formula, symmetry, case, functional, remark, maximum zone-center phonon frequency (no LO-TO splitting) [cm^-1]
Al1 N4 Sc2 Y1, R-3m, at 9 GPa, r²SCAN, without LO-TO splitting, 715
Ru1 Zn2 Zr3, P4/mmm, -, HSEsol, without LO-TO splitting, 240
Co1 Si1 Ti1, P63mc, -, PBEsol, without LO-TO splitting, 397
spinel CdIn2O4, Fd-3m, -1% uniaxial strain along [001], HSE06, without LO-TO splitting, 612